Formula & Symmetry & Method & ⟨V_Bader⟩(La) [Å^3] & ⟨V_Bader⟩(Co) [Å^3] & ⟨V_Bader⟩(In) [Å^3] & ⟨V_Bader⟩(Ga) [Å^3] \\
\hline
GaIn2CoLa6 & #148 & DFT-r2SCAN & 28.0 & 22.8 & 35.0 & 31.5 \\